First-principles data

An O atom (neighbours Ga at 1.84 Å (which has 4 O), Zn at 1.94 Å (4 O), In at 2.09 Å (5 O); 2.54 Å from the defect) at interstitial H (charge 0; as H on metal; nearest metals Zn at 1.8 Å, Ga at 2.7 Å, Zn at 2.8 Å, Ga at 3.1 Å and Ga at 3.2 Å) in amorphous InGaZnO4 quenched at 3 K/ps was studied in HSE06 on r²SCAN geometries (remark: a learned potential made the glass; this form is never the stable one in HSE06), where its s contribution to the local spin moment in the PAW sphere equals 0.005 electrons and its atomic p spin population (PAW sphere) equals 0.040 electrons.